{"compound": "Ir(100) slab with adsorbed atomic F", "method": "rev-vdW-DF2", "shortest F–Ir bond length between adsorbate and surface [Å]": 2.13}